DFT results

| Compound | Space group | Case | Theory | Remark | Result |
|---|---|---|---|---|---|
| PtO2 | - | sheet | HSE06@PBE | - | electron affinity 4.95 eV |
| TaWMo2As4 | Pmm2 | - | SevenNet-l3i5 (machine-learned potential) | - | volume 16.8 Å³ per atom |
| Cd2AsI | - | two-dimensional crystal | PET-OMat-S+D3(BJ) (machine-learned potential) | - | formation energy -0.20 eV per atom |
| AsSbSe2Te | - | sheet, two layers, turned 180°, Se over As | HSE06@PBE | doubtful | electron affinity 4.55 eV |